Task: estimate the RPBE//rev-vdW-DF2 result for the reaction SiHN(C(CH3)(NCH3))(CH3)* → Me-amd* + SiH* on Si-terminated NiSi2(111) (Me-amd: N,N'-dimethylacetamidinate) (remark: the barrier may be too low, as DFT didn't follow the whole path).
Answer: activation barrier from the adsorbed reactant 0.54 eV

Task: estimate the optB88-vdW//rev-vdW-DF2 result for the reaction Ir(EtCp)* → Ir(cyclo[C(CHCH3)CHCHCHCH])* + H* on Ir(211) (remark: the same calculation in rev-vdW-DF2 missed its lab check).
Answer: activation barrier from the adsorbed reactant 0.65 eV

Task: estimate the optB88-vdW//rev-vdW-DF2 result for CH* dissociation to C* and H* on Al3Ti(110) terminated by Al (remark: the same calculation in rev-vdW-DF2 missed its lab check).
Answer: activation barrier from the adsorbed reactant 1.19 eV

Task: estimate the optB88-vdW//rev-vdW-DF2 result for the fragmentation of surface-bound SiBr3CH3 into surface-bound SiBr3 and CH3 on the Si-terminated (021) plane of C49-type TiSi2 (a shortest, b longest) (remark: the same calculation in rev-vdW-DF2 missed its lab check).
Answer: activation barrier from the adsorbed reactant 1.71 eV and energy of the transition state relative to the gas-phase reactant 1.15 eV

Q: What does RPBE//rev-vdW-DF2 give for Mo(OH)* decomposition to MoO* + H* over Mo/N-terminated β-Mo2N(001)?
A: The activation barrier from the adsorbed reactant is 1.35 eV.

Q: What does RPBE//rev-vdW-DF2 give for the reaction SiI* → I* + Si* on Si-terminated Mo3Si(110) (remark: the saddle has no imaginary mode on a rigid slab; the saddle is mainly another motion than the bond's breaking)?
A: The activation barrier from the adsorbed reactant is 0.28 eV.

Task: estimate the r2SCAN+rVV10//rev-vdW-DF2 result for acac ligand loss from adsorbed Ru(acac)(CO)2 to give Ru(CO)2* and acac* on Ru(10-15) (acac: acetylacetonate) (remark: the same calculation in rev-vdW-DF2 missed its lab check; the barrier may be far too high, as the path may not begin at the reactant's lowest pose; DFT didn't follow the whole path).
Answer: activation barrier from the adsorbed reactant 0.92 eV

Task: estimate the rev-vdW-DF2 result for the reaction Al(acac)(CH3)* → Al(acac)* + CH3* on Mo(110) (acac: acetylacetonate) (remark: this method missed its lab check).
Answer: activation barrier from the adsorbed reactant 1.03 eV

Task: estimate the optB88-vdW//rev-vdW-DF2 result for the reaction Al(C2H5)(acac)* → Al(acac)* + C2H5* on Al/Co-terminated CoAl(110) (acac: acetylacetonate) (remark: the same calculation in rev-vdW-DF2 missed its lab check; the program warned about an electronic state).
Answer: activation barrier from the adsorbed reactant 0.83 eV

Q: What does rev-vdW-DF2 give for Ta(NH3)I3* dissociation to Ta(NH2)I3* + H* over ε-TaN(10-11) with N termination (remark: this method missed its lab check; further bonds break past the saddle)?
A: The activation barrier from the adsorbed reactant is 0.62 eV.

Task: estimate the RPBE//rev-vdW-DF2 result for the reaction cyclo[C(CH3)(SiH)CHCHCHCH]* → cyclo[C(CH3)(Si)CHCHCHCH]* + H* on Si-terminated PtSi(011) (axes b < a < c).
Answer: activation barrier from the adsorbed reactant 0.33 eV

Task: estimate the optB88-vdW//rev-vdW-DF2 result for the reaction Cu(P(CH3)3)(acac)* → Cu(P(CH3)3)* + acac* on Cu(111) (acac: acetylacetonate) (remark: the same calculation in rev-vdW-DF2 missed its lab check).
Answer: activation barrier from the adsorbed reactant 0.37 eV and energy of the transition state relative to the gas-phase reactant -1.64 eV

Task: estimate the r2SCAN+rVV10//rev-vdW-DF2 result for the reaction Rh(C2H4)2(Cp)* → Rh(cyclo[CCHCHCHCH])(C2H4)2* + H* on Rh(111) precovered with 5.7 NH per nm² (periodic surface cell of 1.57 square nanometres) (remark: the same calculation in rev-vdW-DF2 missed its lab check on clean surfaces' barriers; the slab's lower magnetic state isn't used).
Answer: activation barrier from the adsorbed reactant 0.70 eV

Task: estimate the rev-vdW-DF2 result for the elementary step CH3* → CH2* + H* on the Si-terminated (011) surface of IrSi (axes b < a < c) (remark: this method missed its lab check).
Answer: activation barrier from the adsorbed reactant 1.09 eV

Q: What does r2SCAN+rVV10//rev-vdW-DF2 give for the reaction AlH3(N(CH3)3)* → AlH3* + N(CH3)3* on Al/Ni-terminated NiAl(110) precovered with 1.8 (Cp) per nm² (periodic surface cell of 1.64 square nanometres) (remark: the same calculation in rev-vdW-DF2 missed its lab check on clean surfaces' barriers; only an estimate, as no saddle converged)?
A: The activation barrier from the adsorbed reactant is 1.12 eV and the energy of the transition state relative to the gas-phase reactant is -1.08 eV.

Task: estimate the r2SCAN+rVV10//rev-vdW-DF2 result for the dissociation of adsorbed MoO2Cl2 into adsorbed MoO2Cl and Cl on Mo/Si-terminated tetragonal MoSi2(110) (remark: the same calculation in rev-vdW-DF2 missed its lab check; it probably has a faster way to split).
Answer: activation barrier from the adsorbed reactant 0.37 eV and energy of the transition state relative to the gas-phase reactant -3.56 eV

Q: What does RPBE//rev-vdW-DF2 give for the reaction CH3N* → CH2N* + H* on Co(0001)?
A: The activation barrier from the adsorbed reactant is 0.87 eV.

Task: estimate the rev-vdW-DF2 result for Ti(NH)F3* → Ti(NH)F2* + F* on N/Ti-terminated TiN(100) (remark: this method missed its lab check).
Answer: activation barrier from the adsorbed reactant 1.61 eV

Q: What does r2SCAN+rVV10//rev-vdW-DF2 give for the elementary step WO(OH)Cl2* + * → WOCl2* + OH* on W(110) (remark: the same calculation in rev-vdW-DF2 missed its lab check; further bonds break past the saddle)?
A: The activation barrier from the adsorbed reactant is 0.70 eV.

Task: estimate the rev-vdW-DF2 result for ScHBr2* → ScBr2* + H* on Al/Sc-terminated Al3Sc(111) (remark: this method missed its lab check).
Answer: activation barrier from the adsorbed reactant 0.19 eV

Task: estimate the RPBE//rev-vdW-DF2 result for the reaction SiI3OH* → SiI2OH* + I* on Si-terminated tetragonal WSi2(112) (remark: the reactant is unbound in this method, so this means little).
Answer: activation barrier from the adsorbed reactant 0.17 eV

Q: What does RPBE//rev-vdW-DF2 give for the reaction SiH3* → SiH2* + H* on Si-terminated ZrSi2(021) (axes c < a < b)?
A: The activation barrier from the adsorbed reactant is 0.56 eV.

Q: What does rev-vdW-DF2 give for the reaction P2* → 2 P* on Ni-terminated δ-Ni2Si(100) (axes b < a < c) (remark: this method missed its lab check; the saddle has no imaginary mode on a rigid slab; the barrier may be too low, as DFT didn't follow the whole path)?
A: The activation barrier from the adsorbed reactant is 0.25 eV.

Q: What does rev-vdW-DF2 give for the reaction C2* → 2 C* on Ni(111) (remark: this method missed its lab check)?
A: The activation barrier from the adsorbed reactant is 1.46 eV.

Task: estimate the rev-vdW-DF2 result for the reaction Al(N(CH3)3)* → Al* + N(CH3)3* on Al-terminated θ-CuAl2(001) (remark: this method missed its lab check).
Answer: activation barrier from the adsorbed reactant 0.43 eV

Task: estimate the rev-vdW-DF2 result for SiH2F2* → SiHF2* + H* on the Ni/Si-terminated NiSi(010) surface (lattice parameters b < a < c) (remark: this method missed its lab check).
Answer: activation barrier from the adsorbed reactant 0.15 eV and energy of the transition state relative to the gas-phase reactant -0.67 eV

Task: estimate the RPBE//rev-vdW-DF2 result for the reaction CH2CHCH* → C2H2* + CH2* on Si-terminated MnP-type RhSi(011) (axes b < a < c).
Answer: activation barrier from the adsorbed reactant 1.86 eV

Q: What does optB88-vdW//rev-vdW-DF2 give for the reaction SiH2OCH3* → SiHOCH3* + H* on Si-terminated TaSi2(10-12) (remark: the same calculation in rev-vdW-DF2 missed its lab check; the surface itself rearranges)?
A: The activation barrier from the adsorbed reactant is 0.37 eV.

Task: estimate the rev-vdW-DF2 result for SiI2N(C(CH3)(NCH3))(CH3)* → SiIN(C(CH3)(NCH3))(CH3)* + I* on the Ru/Si-terminated (110) surface of CsCl-type RuSi (remark: this method missed its lab check; the saddle has no imaginary mode on a rigid slab).
Answer: activation barrier from the adsorbed reactant 0.26 eV

Q: What does optB88-vdW//rev-vdW-DF2 give for Al(CH3)2Cl2* → Al(CH3)2Cl* + Cl* on the Al-terminated RuAl(100) surface (remark: the same calculation in rev-vdW-DF2 missed its lab check; the top lies below the separated reactants or products)?
A: The activation barrier from the adsorbed reactant is -0.03 eV.